{"formula": "orthorhombic SiC (silicon carbide)", "sg": "Pmma", "xc": "PBE+D3(BJ)", "remark": "doubtful: it includes the strain energy of another functional's geometry", "ΔEf [eV atom⁻¹]": 0.50, "observed": "SiC (phase not stated): formation enthalpy = -65.3 kJ/mol (298 K, marked uncertain)"}
{"formula": "trigonal Sc2GaN3", "sg": "P-3m1", "case": "(0001)-plane biaxial strain: +2.4%", "xc": "PBEsol0", "theoretical E_gap [eV]": 2.50}
{"formula": "orthorhombic YIrC2", "sg": "Amm2", "xc": "PET-OMat-S (machine-learned potential)", "ΔEf [eV atom⁻¹]": -0.35}
{"formula": "Y2AsTe2S", "sg": "P-3m1", "xc": "SevenNet-0 (machine-learned potential)", "remark": "doubtful: it relaxed to a cell whose proportions differ from the given one's by over 8%", "compression modulus [GPa]": 75}